Simulation summary

HfSnGe2O8 (space group C2), neutral Ge vacancy (site 1 of 2), 24-atom cell
functional: HSE06@PBE
theoretical E_gap (HOMO-LUMO): 2.172 eV
total spin moment per cell: 4 Bohr magnetons
largest local magnetic moment (spin contribution): 0.449 Bohr magnetons

In4TeSe2S (space group P3m1)
functional: LDA
theoretical E_gap (HOMO-LUMO): 0.058 eV

Ge11Si (space group P1, no. 1)
functional: GFN1-xTB (tight binding)
theoretical E_gap (HOMO-LUMO): 0.018 eV

PbSnSSe (space group R3m, no. 160), neutral H interstitial, 28 atoms/cell
functional: PBE
theoretical E_gap (HOMO-LUMO): 0.000 eV